HSE06 run on orthorhombic Hg2Sn4TeSSe4 [Cmmm] finished: calculated E_gap = 0.00 eV
r²SCAN run on Y3Sb2S [P-3m1], (11-20) surface, 12.5 Å film finished: calculated E_gap = 0.00 eV
rMS-RPBEl run on (11-20)-oriented trigonal yttrium scandium gold germanide YScAu2Ge2 surface [P3m1], 8.7 Å thick film finished: calculated E_gap = 0.00 eV
PBEsol run on Mg2Pd3Zn [P4/mmm], (110) surface, 8.4 Å film finished: calculated E_gap = 0.00 eV
DD-RSH-CAM run on orthorhombic Zr2N2BrI [Pmm2] finished: calculated E_gap = 2.79 eV
HISS run on (100)-oriented orthorhombic lithium indium disulfide surface, 13.8 Å thick film finished: calculated E_gap = 3.26 eV [observed: bulk LiInS2 (Pna21): band gap 3.56 eV (298 K)]
HSE12 run on tetragonal LaPdAuSn2 intermetallic [P4/nmm], (100) surface plane, 4.6 Å thick film finished: calculated E_gap = 0.00 eV
LDA run on (110)-oriented orthorhombic titanium aluminum oxide Ti3AlO surface [Cmcm], 11.6 Å thick film finished: calculated E_gap = 0.00 eV
r²SCAN run on tetragonal ScZrRuIn intermetallic [P4mm], (110) surface plane, 11.4 Å thick film finished: calculated E_gap = 0.00 eV
HSE06 run on orthorhombic ScPdCu intermetallic [Cmcm], (100) surface plane, 6.4 Å thick film finished: calculated E_gap = 0.00 eV
HISS+SOC run on rhombohedral IrPdPtAgO6 [R3] (remark: doubtful) finished: calculated E_gap = 0.72 eV
HSE06 run on monoclinic scandium indium gallium nitride Sc2In2GaN5 [C2/m] finished: calculated E_gap = 2.53 eV
HSE12 run on monoclinic Mg6Se4TeS [Cm] finished: calculated E_gap = 3.05 eV
HSEsol run on Pt3Au2, (0001) film, about 12 Å thick ({111} on the underlying cubic axes), with Pd for the outermost Pt finished: calculated E_gap = 0.00 eV
LDA run on orthorhombic yttrium ruthenium silicide YRuSi [Pnma] finished: calculated E_gap = 0.00 eV
r²SCAN run on (100)-oriented ThCr2Si2-type HoFe2Si2 surface [I4/mmm], 3.9 Å thick film (remark: doubtful: the cell isn't fully relaxed) finished: calculated E_gap = 0.00 eV
r²SCAN run on hexagonal MgLaRu intermetallic [P-62m] finished: calculated E_gap = 0.00 eV
HSE06 run on orthorhombic Ni5AuInCo intermetallic [Immm] finished: calculated E_gap = 0.00 eV
HSE06 run on Ti3FeRh2 [P4/mmm], (110) surface, 8.2 Å film finished: calculated E_gap = 0.00 eV
r²SCAN run on orthorhombic Ta2SiGe3 [Amm2] finished: calculated E_gap = 0.00 eV [observed: TaGe1.5Si0.5 (alloy): band gap 0 eV (metallic, no gap)]
HSE12s run on tetragonal Sc4ZrNi5 intermetallic [P4/mmm], (101) surface plane, 12.2 Å thick film finished: calculated E_gap = 0.00 eV
r²SCAN run on orthorhombic calcium palladium zinc germanide CaPdZn2Ge [Imm2] finished: calculated E_gap = 0.00 eV
PBEsol run on (100)-oriented monoclinic hafnium titanium nitride HfTiN2 surface [C2/m], 13.9 Å thick film finished: calculated E_gap = 0.00 eV
HSE06+D3 run on Hf2PtS3Se3 [Cm], sheet, 2 layers finished: calculated E_gap = 1.56 eV
HSEsol run on monoclinic ScRh2Pt2In3 intermetallic [Cm] finished: calculated E_gap = 0.00 eV
PBEsol run on (001)-oriented tetragonal yttrium silver sulfide YAgS2 surface [P-42_1m], 4.1 Å thick film finished: calculated E_gap = 2.51 eV
PBEsol run on orthorhombic Mg3Zn9Al2 intermetallic [Immm], (001) surface plane, 11.7 Å thick film finished: calculated E_gap = 0.00 eV
rVV10 run on orthorhombic cesium zinc thallium fluoride CsZnTlF4 [Fmm2] finished: calculated E_gap = 3.90 eV
LDA run on Sc2Se [P63/mmc], (10-10) surface, 9.2 Å film finished: calculated E_gap = 0.00 eV
HSE06 run on Mg5Sn2 [Ibam] finished: calculated E_gap = 0.00 eV
HISS run on tetragonal Ti5Ni3 intermetallic [P4/mmm], (110) surface plane, 6.3 Å thick film finished: calculated E_gap = 0.00 eV
rVV10 run on rhombohedral LaHCl2 [R3m], two-dimensional crystal, 2-layer finished: calculated E_gap = 4.04 eV